Calculated properties

* V2Au3N in P-3m1, #164: PBEsol density 14.35 g/cm³, energy above competing phases 27 meV/atom, states at Fermi level 0.48 per eV per atom
* K3CuIn4Se8 in P21, #4: r2SCAN+rVV10 density 4.73 g/cm³, energy above competing phases 55 meV/atom, cohesive energy 3.35 eV/atom
* MgTaNb2O3 in P4/mmm: r²SCAN density 8.79 g/cm³, energy above competing phases 513 meV/atom, cohesive energy 6.06 eV/atom, states at Fermi level 0.43 per eV per atom
* DyScRhAg in F-43m, #216: PBEsol density 9.00 g/cm³, states at Fermi level 0.65 per eV per atom
* Dy2ZnTiO6 in Pm, #6: r²SCAN density 6.86 g/cm³, energy above competing phases 71 meV/atom
* Rh2WO6 in P-31m, #162: r²SCAN density 8.60 g/cm³, energy above competing phases 55 meV/atom, cohesive energy 5.46 eV/atom
* ScHO in P63mc, #186: r2SCAN+rVV10 density 3.49 g/cm³, energy above competing phases 131 meV/atom, cohesive energy 5.46 eV/atom
* YbCuO2 in R-3m: r2SCAN+U density 7.59 g/cm³
* Pb2ThS4 in I-42d, #122: r²SCAN density 7.61 g/cm³, energy above competing phases 77 meV/atom, cohesive energy 4.64 eV/atom
* Sn(NH3)IF in P1, #1: rev-vdW-DF2 density 3.85 g/cm³, energy above competing phases 11 meV/atom
* spinel manganese ferrite: r2SCAN+U density 4.93 g/cm³, energy above competing phases -39 meV/atom; vs expt.: density = 4.87 g/cm³ (spinel, X-ray density)
* Be2Si2C3 in I-4m2, #119: r²SCAN density 2.99 g/cm³, energy above competing phases 173 meV/atom, cohesive energy 5.80 eV/atom
* Hf4TaN5 in I4/m: r²SCAN density 14.07 g/cm³, energy above competing phases 97 meV/atom, cohesive energy 7.44 eV/atom, states at Fermi level 0.22 per eV per atom
* CaTiTa3V2Co2Ru4Sb7 in R3m, #160: PBEsol density 9.13 g/cm³, energy above competing phases 45 meV/atom
* Rb2SnTe4 in P21/c, #14: r2SCAN+rVV10 density 4.61 g/cm³, cohesive energy 2.88 eV/atom
* Cu3GeTa2NbO11 in C2/c, #15: r²SCAN density 7.41 g/cm³, energy above competing phases 39 meV/atom, cohesive energy 6.00 eV/atom
* MgZnO2 in P-4m2: r²SCAN density 4.28 g/cm³, energy above competing phases 69 meV/atom, cohesive energy 4.45 eV/atom
* Ba3Te2O9 in P63/mmc: r²SCAN density 6.27 g/cm³, energy above competing phases -13 meV/atom, cohesive energy 4.74 eV/atom
* ThRhPd2 in P4/mmm: r2SCAN+rVV10 density 12.80 g/cm³, energy above competing phases 5 meV/atom, cohesive energy 6.14 eV/atom, states at Fermi level 0.44 per eV per atom
* MoNF in Pc, #7: r²SCAN density 5.76 g/cm³, cohesive energy 4.90 eV/atom
* NaSc2AsS2 in R-3m, #166: r²SCAN density 3.39 g/cm³, energy above competing phases 38 meV/atom, cohesive energy 4.82 eV/atom
* TaV3O4(PO4)4 in P4, #75: r2SCAN+U density 4.07 g/cm³, energy above competing phases 14 meV/atom
* NaCa2SbO in P4/mmm, #123: r2SCAN+rVV10 density 3.83 g/cm³, energy above competing phases 29 meV/atom, cohesive energy 4.11 eV/atom
* LuVRu2 in Fm-3m: HSE06 density 11.39 g/cm³, energy above competing phases 132 meV/atom
* Hf(SeO3)2 in P-3: r2SCAN+rVV10 density 5.34 g/cm³, energy above competing phases 29 meV/atom, cohesive energy 5.06 eV/atom
* ThCoGe3 in I4mm, #107: r²SCAN density 9.30 g/cm³, energy above competing phases 13 meV/atom, cohesive energy 4.96 eV/atom, states at Fermi level 0.30 per eV per atom
* WMo2O6 in P321, #150: r2SCAN+U density 7.34 g/cm³, energy above competing phases 21 meV/atom
* Ca5Ge2N6 in C2/m, #12: r²SCAN density 3.65 g/cm³, cohesive energy 4.53 eV/atom
* LiSbSe2 in Fd-3m: r2SCAN+rVV10 density 5.21 g/cm³, energy above competing phases 13 meV/atom, cohesive energy 3.16 eV/atom
* Re8OsPt in P21/m, #11: r²SCAN density 21.31 g/cm³, energy above competing phases 15 meV/atom, cohesive energy 7.53 eV/atom, states at Fermi level 0.65 per eV per atom
* lithium peroxide in P-62m, #189: r²SCAN density 2.37 g/cm³, energy above competing phases 14 meV/atom, cohesive energy 3.72 eV/atom; vs expt.: Li2O2 (P63/mmc): density = 2.31 g/cm³
* MgAuSb in P63mc: r²SCAN density 8.36 g/cm³, cohesive energy 2.93 eV/atom, states at Fermi level 0.194 per eV per atom